Calculations on Gd3Cu4Sn4 (Immm, orthorhombic) with DFT (r2SCAN) yield an average Bader charge of Gd of 1.49 e, an average Bader charge of Cu of -0.35 e and an average Bader charge of Sn of -0.77 e.
Calculations on Sr2SiSe4 (P21/m, monoclinic) with r2SCAN+rVV10 yield an effective mass of electrons at an angle of 2° to the crystallographic c axis of 0.37 mₑ, an electron mass parallel to the b-axis of 1.0 mₑ and an electron effective mass at 2° from the normal to the bc plane of 3.4 mₑ.
With r2SCAN+rVV10, we obtain for BaNiSb2 (Cmcm, orthorhombic) (remark: metallic, and in good metals electrons carry most of the heat) a bulk-to-shear modulus ratio of 2.03, a longitudinal elastic wave velocity (vl) of 3.85 km/s, a S-wave velocity VS of 2.10 km/s, an average sound speed v_avg of 2.34 km/s, a ΘD of 236 K and a minimum lattice thermal conductivity of 0.51 W/m·K.
With DFT (r2SCAN), we obtain for Ca2Mg3Ga2 (C2/m, monoclinic) a 44 component of the elastic stiffness tensor in Voigt notation of 34.7 GPa, a 55 component of the elastic stiffness tensor in Voigt notation of 15.6 GPa, a 66 component of the elastic stiffness tensor in Voigt notation of 35.6 GPa, a 15 component of the elastic stiffness tensor in Voigt notation of 1.3 GPa, a 25 component of the elastic stiffness tensor in Voigt notation of -2.1 GPa and a 35 component of the elastic stiffness tensor in Voigt notation of 5.6 GPa.
Calculations on Ca2LaAgSe4 (P2/m, monoclinic) with r2SCAN+rVV10 yield an E(VB) − E(VB−1) of 0.05 eV.
Calculations on SbS24I3 (R3m, rhombohedral) with r2SCAN+rVV10 yield an E_above_hull of 3 meV/atom, a cohesive energy of 2.94 eV/atom, a mass per unit volume of 2.74 g/cc and a spin-orbit-corrected formation energy per atom of -0.048 eV/atom.
Calculations on Rb5ThF9 (Cmc21, orthorhombic) with DFT (r2SCAN) yield an average Bader charge of Rb of 0.90 e, an average Bader charge of Th of 3.00 e and an average Bader charge of F of -0.83 e.
With DFT (r2SCAN), we obtain for Ba5Sr3Ir2 (Ibam, orthorhombic) a mean atomic volume of 50 Å3/atom.